DFT results

Crystal; Symmetry; Functional; Result
TlBiZn₂Cl₈; R-3, #148; r²SCAN+rVV10; "number of electrons in occupied 6s states per Tl atom 2.0; centroid of the occupied Tl 6s PDOS (E_VBM = 0) -3.02 eV; number of electrons in occupied 6p states per Tl atom 0.6; number of electrons in occupied 6s states per Bi atom 2.0; centroid of the occupied Bi 6s PDOS (E_VBM = 0) -9.22 eV; number of electrons in occupied 6p states per Bi atom 1.8"
C14H14N12O6Zn; P-1; r²SCAN+rVV10; "bulk-to-shear modulus ratio 2.46; speed of sound (longitudinal) 3.95 km/s; S-wave velocity VS 2.03 km/s; average sound velocity 2.27 km/s; Debye temperature TD 319 K; lower limit of lattice thermal conductivity 0.99 W/m·K"
Rb₃GeSe₃; C2/m, #12; r²SCAN+rVV10; centroid of the occupied Se 4p PDOS (E_VBM = 0) -1.28 eV
Y₄Sn₃; I-43d, #220; r²SCAN; minimum Y–Sn interatomic distance 3.09 Å
LiCe2I6; P-1; r²SCAN+rVV10; magnetization 0.096 T
Mn₄AuGaN₂; P-6m2, #187; r²SCAN; "number of electrons in occupied 3d states per Mn atom 5.4; EF-referenced center of mass of the occupied Mn 3d partial DOS -3.41 eV; number of electrons in occupied 5d states per Au atom 9.7; EF-referenced center of mass of the occupied Au 5d partial DOS -4.90 eV; number of electrons in occupied 4s states per Ga atom 1.3; EF-referenced center of mass of the occupied Ga 4s partial DOS -6.57 eV"
Sc₇IrBr₁₂; R-3, #148; r²SCAN+rVV10; enthalpy of formation -1.74 eV/atom
C₆HF₃N₄; P2₁2₁2₁, #19; r²SCAN+rVV10; conduction-band effective mass 9.80 m_e